First-principles data

Compound, Symmetry, System, Theory, Remark, Result
LaP5, "P21/m, no. 11", electron carriers, r²SCAN with spin–orbit coupling, "The undoped crystal's own electrons and holes change the coefficient by 10 μV/K or more up to 10¹⁸ per cm³ at 300 K, up to 10¹⁹ at 600 K and up to 10²⁰ at 900 K, and the second set's often at heavier doping and lower temperature too. Those values hang on the gap, and on giving electrons and holes the same relaxation time. r2SCAN usually makes a gap too narrow. HSE06 gives these bands a gap of 0.61 eV", "Seebeck coefficient (1e+18 cm⁻³ doping, 900 K) -48 μV K⁻¹; Seebeck coefficient (1e+19 cm⁻³ doping, 900 K) -95 μV K⁻¹; Seebeck coefficient (1e+20 cm⁻³ doping, 900 K) -230 μV K⁻¹; Seebeck coefficient (1e+21 cm⁻³ doping, 900 K) -90 μV K⁻¹"
AgTiO(AsO4), C2/c, holes, HSE06 with spin–orbit coupling, "The holes are so heavy that they may hop rather than move in bands, which the calculation assumes", "Seebeck coefficient (1e+18 cm⁻³ doping, 900 K) 816 μV K⁻¹; Seebeck coefficient (1e+19 cm⁻³ doping, 900 K) 618 μV K⁻¹; Seebeck coefficient (1e+20 cm⁻³ doping, 900 K) 419 μV K⁻¹; Seebeck coefficient (1e+21 cm⁻³ doping, 900 K) 219 μV K⁻¹"
LiZnN, F-43m, electrons, HSE06 with spin–orbit coupling, -, "Seebeck coefficient (1e+18 cm⁻³ doping, 900 K) -428 μV K⁻¹; Seebeck coefficient (1e+19 cm⁻³ doping, 900 K) -237 μV K⁻¹; Seebeck coefficient (1e+20 cm⁻³ doping, 900 K) -88 μV K⁻¹"
K2GeAs2, "Ibam, no. 72", electron carriers, HSE06 with spin–orbit coupling, -, "Seebeck coefficient (1e+18 cm⁻³ doping, 900 K) -743 μV K⁻¹; Seebeck coefficient (1e+19 cm⁻³ doping, 900 K) -545 μV K⁻¹; Seebeck coefficient (1e+20 cm⁻³ doping, 900 K) -349 μV K⁻¹; Seebeck coefficient (1e+21 cm⁻³ doping, 900 K) -167 μV K⁻¹"
BeSiAsP, Cc, holes, HSE06 with spin–orbit coupling, -, "Seebeck coefficient (1e+18 cm⁻³ doping, 900 K) 666 μV K⁻¹; Seebeck coefficient (1e+19 cm⁻³ doping, 900 K) 468 μV K⁻¹; Seebeck coefficient (1e+20 cm⁻³ doping, 900 K) 277 μV K⁻¹; Seebeck coefficient (1e+21 cm⁻³ doping, 900 K) 117 μV K⁻¹"
L12 YAl3, "Pm-3m, no. 221", electron carriers, HSE06 with spin–orbit coupling, -, "Seebeck coefficient (1e+18 cm⁻³ doping, 900 K) 0 μV K⁻¹; Seebeck coefficient (1e+19 cm⁻³ doping, 900 K) 0 μV K⁻¹; Seebeck coefficient (1e+20 cm⁻³ doping, 900 K) 0 μV K⁻¹; Seebeck coefficient (1e+21 cm⁻³ doping, 900 K) 0 μV K⁻¹"
CaCuAs, P63/mmc, electrons, HSE06 with spin–orbit coupling, -, "Seebeck coefficient (1e+18 cm⁻³ doping, 900 K) 104 μV K⁻¹; Seebeck coefficient (1e+19 cm⁻³ doping, 900 K) -192 μV K⁻¹; Seebeck coefficient (1e+20 cm⁻³ doping, 900 K) -374 μV K⁻¹; Seebeck coefficient (1e+21 cm⁻³ doping, 900 K) -199 μV K⁻¹"
SrS3, "P-421m, no. 113", mobile holes (h⁺), r²SCAN with spin–orbit coupling, -, "Seebeck coefficient (1e+18 cm⁻³ doping, 900 K) 830 μV K⁻¹; Seebeck coefficient (1e+19 cm⁻³ doping, 900 K) 632 μV K⁻¹; Seebeck coefficient (1e+20 cm⁻³ doping, 900 K) 433 μV K⁻¹; Seebeck coefficient (1e+21 cm⁻³ doping, 900 K) 235 μV K⁻¹"
Ca4GeS5, "I4, no. 79", electron carriers, HSE06 with spin–orbit coupling, -, "Seebeck coefficient (1e+18 cm⁻³ doping, 900 K) -660 μV K⁻¹; Seebeck coefficient (1e+19 cm⁻³ doping, 900 K) -463 μV K⁻¹; Seebeck coefficient (1e+20 cm⁻³ doping, 900 K) -271 μV K⁻¹; Seebeck coefficient (1e+21 cm⁻³ doping, 900 K) -120 μV K⁻¹"
AgVOF4, "P21/c, no. 14", electron carriers, r²SCAN with spin–orbit coupling, "The undoped crystal's own electrons and holes change the coefficient by 10 μV/K or more up to 10¹⁸ per cm³ at 900 K, and the second set's often at heavier doping and lower temperature too. Those values hang on the gap, and on giving electrons and holes the same relaxation time. r2SCAN usually makes a gap too narrow. HSE06 gives these bands a gap of 3.22 eV; The electrons are so heavy that they may hop rather than move in bands, which the calculation assumes", "Seebeck coefficient (1e+18 cm⁻³ doping, 900 K) -742 μV K⁻¹; Seebeck coefficient (1e+19 cm⁻³ doping, 900 K) -662 μV K⁻¹; Seebeck coefficient (1e+20 cm⁻³ doping, 900 K) -465 μV K⁻¹; Seebeck coefficient (1e+21 cm⁻³ doping, 900 K) -263 μV K⁻¹"
SbB2O4F, "P32, no. 145", electron carriers, r²SCAN with spin–orbit coupling, -, "Seebeck coefficient (1e+18 cm⁻³ doping, 900 K) -780 μV K⁻¹; Seebeck coefficient (1e+19 cm⁻³ doping, 900 K) -581 μV K⁻¹; Seebeck coefficient (1e+20 cm⁻³ doping, 900 K) -383 μV K⁻¹; Seebeck coefficient (1e+21 cm⁻³ doping, 900 K) -186 μV K⁻¹"
KSb2, "C2/m, no. 12", mobile holes (h⁺), HSE06 with spin–orbit coupling, -, "Seebeck coefficient (1e+18 cm⁻³ doping, 900 K) -94 μV K⁻¹; Seebeck coefficient (1e+19 cm⁻³ doping, 900 K) 391 μV K⁻¹; Seebeck coefficient (1e+20 cm⁻³ doping, 900 K) 298 μV K⁻¹; Seebeck coefficient (1e+21 cm⁻³ doping, 900 K) 102 μV K⁻¹"
BaCa2Y6O12, P-6, electrons, r²SCAN with spin–orbit coupling, -, "Seebeck coefficient (1e+18 cm⁻³ doping, 900 K) -648 μV K⁻¹; Seebeck coefficient (1e+19 cm⁻³ doping, 900 K) -450 μV K⁻¹; Seebeck coefficient (1e+20 cm⁻³ doping, 900 K) -251 μV K⁻¹; Seebeck coefficient (1e+21 cm⁻³ doping, 900 K) -41 μV K⁻¹"
Ca2ZrTiSi2O10, "P-1, no. 2", mobile holes (h⁺), r²SCAN with spin–orbit coupling, -, "Seebeck coefficient (1e+18 cm⁻³ doping, 900 K) 847 μV K⁻¹; Seebeck coefficient (1e+19 cm⁻³ doping, 900 K) 649 μV K⁻¹; Seebeck coefficient (1e+20 cm⁻³ doping, 900 K) 451 μV K⁻¹; Seebeck coefficient (1e+21 cm⁻³ doping, 900 K) 256 μV K⁻¹"
MgS2O7, "P-1, no. 2", mobile holes (h⁺), r²SCAN with spin–orbit coupling, "The holes are so heavy that they may hop rather than move in bands, which the calculation assumes", "Seebeck coefficient (1e+18 cm⁻³ doping, 900 K) 806 μV K⁻¹; Seebeck coefficient (1e+19 cm⁻³ doping, 900 K) 607 μV K⁻¹; Seebeck coefficient (1e+20 cm⁻³ doping, 900 K) 408 μV K⁻¹; Seebeck coefficient (1e+21 cm⁻³ doping, 900 K) 207 μV K⁻¹"
Ca5Si2N6, C2/m, electrons, r²SCAN with spin–orbit coupling, -, "Seebeck coefficient (1e+18 cm⁻³ doping, 900 K) -690 μV K⁻¹; Seebeck coefficient (1e+19 cm⁻³ doping, 900 K) -492 μV K⁻¹; Seebeck coefficient (1e+20 cm⁻³ doping, 900 K) -296 μV K⁻¹; Seebeck coefficient (1e+21 cm⁻³ doping, 900 K) -114 μV K⁻¹"